Calculated properties

We ran GGA-PBE on rhombohedral Hg3TeI4 (space group R3m, no. 160) and found that its E_form is -0.2 eV/atom.

We ran r²SCAN on Sr2HgF6 (space group I4/mmm) and found that its E_form is -3.4 eV/atom.

When MgSeO4(H2O)1 (phase not stated) is measured, the formation enthalpy is -1294.4 kJ/mol (298 K). When kieserite-type MgSeO4·H2O (space group C2/c) is calculated with r2SCAN+rVV10, the E_form is -1.5 eV/atom.

We ran r2SCAN+U on monoclinic AlNiLa2O6 (space group C2/m, no. 12) and found that its E_form is -3.1 eV/atom.

We ran r²SCAN on rhombohedral BiLi3S3 (space group R-3, no. 148) and found that its E_form is -1.1 eV/atom.

We ran r2SCAN+rVV10 on Li8B2N4(CN2) (space group C2/m) and found that its E_form is -0.9 eV/atom.

When MAX-phase GaMn2C is calculated with GGA-PBE, the E_form is -0.1 eV/atom.

When orthorhombic SnZr3Hf2Sb3 (space group Cmcm, no. 63) is calculated with r²SCAN, the E_form is -0.7 eV/atom.

When tetragonal EuRaLi2H6 (space group P4/mmm, no. 123) is calculated with r²SCAN, the E_form is -0.6 eV/atom.

We ran PBE0 on SrPb3F8 (space group I4/mmm) and found that its E_form is -2.8 eV/atom.

When alpha-VAgO3 is calculated with r2SCAN+U, the E_form is -1.7 eV/atom.

We ran r2SCAN+U on trigonal MnCsF4 (space group P3, no. 143) and found that its E_form is -2.9 eV/atom.

When rhombohedral ScSiTe3 (space group R-3, no. 148) is calculated with vdW-DF3-opt2, the E_form is -0.7 eV/atom.

When La2InGa2 (space group Pbam) is calculated with r²SCAN, the E_form is -0.7 eV/atom.

When rhombohedral Zr3LiN4 (space group R-3m, no. 166) is calculated with r²SCAN, the E_form is -1.7 eV/atom.

When Li7N2I (space group Fd-3m) is calculated with r²SCAN, the E_form is -0.6 eV/atom.

We ran r2SCAN+U+rVV10 on monoclinic VTiCl4 (space group P2/m, no. 10) and found that its E_form is -1.8 eV/atom.

When tetragonal Ru4VLaGe3 (space group I4mm, no. 107) is calculated with r²SCAN, the E_form is -0.6 eV/atom.

When rhombohedral InOCl (space group R-3m, no. 166) is calculated with HSEsol, the E_form is -1.5 eV/atom.

Experiment gives HgCl (I4/mmm) a formation enthalpy of -132.6 kJ/mol (tetragonal, 298 K). We ran r2SCAN+rVV10 on HgCl (space group I4/mmm) and found that its E_form is -0.7 eV/atom.

We ran r²SCAN on KLiB2O3F2 (space group R32) and found that its E_form is -2.8 eV/atom.

We ran r2SCAN+U on K3Fe4O8 (space group P-4) and found that its E_form is -1.7 eV/atom.

We ran r²SCAN on LiTiFeH6 (space group F-43m) and found that its E_form is -0.3 eV/atom.

We ran r²SCAN on NaLaMgH6 (space group P3) and found that its E_form is -0.4 eV/atom.

We ran r2SCAN+rVV10 on La4Cu2O4S3 (space group I4/mmm) and found that its E_form is -2.7 eV/atom.

We ran r2SCAN+D4 on monoclinic SiH4F2·H2O (space group P21, no. 4) and found that its E_form is -1.0 eV/atom.

We ran r²SCAN on monoclinic ThCuCsSe3 (space group P21/m, no. 11) and found that its E_form is -1.5 eV/atom.

When tetragonal TaSrO2N (space group P4/mbm, no. 127) is calculated with r²SCAN, the E_form is -2.6 eV/atom.

When tetragonal PdCoK2F6 (space group P4/mbm, no. 127) is calculated with r2SCAN+U, the E_form is -2.4 eV/atom.

When orthorhombic PdK4Se5 (space group Pmma, no. 51) is calculated with r2SCAN+rVV10, the E_form is -1.0 eV/atom.

We ran DFT-LDA on orthorhombic RuCrP (space group Pnma, no. 62) and found that its E_form is -0.5 eV/atom.

We ran GGA-PBE on Pb2(BF4)F3 (space group P3) and found that its E_form is -2.6 eV/atom.